DFT results

GaAl4PAs4 (010) in #8, film thickness 4.0 Å by HSE06 hybrid DFT -> mean distance to the closest neighbouring atom 2.356 angstrom, distance between the top and bottom atomic planes of the slab 2.603 angstrom, smallest interatomic separation 2.286 angstrom
Ti4SiC2S (11-20) in #187, film thickness 6.2 Å by r2SCAN+D3(BJ)-ATM -> density of states N(E) averaged over approximately EF ± 0.2 eV 0.648 states/eV per atom